Calculated properties

Crystal; System; Method; Stretched C-H bond length in the TS geometry (bond breaking) [Å]; Modulus of the imaginary harmonic frequency of the transition structure on a rigid slab [cm-1]; Transition-state net Bader charge of the adsorbate [e]; ZPE correction to the forward barrier [eV]
loss of one H atom from adsorbed CH3CH2OH to the Ir(111) surface, leaving CH3CHOH* and H*, at a CH2CHCH2 precoverage of 2.9 per nm²; slab cell with a surface area of 1.03 nm²; rev-vdW-DF2; 1.55; 828; 0.05; -0.15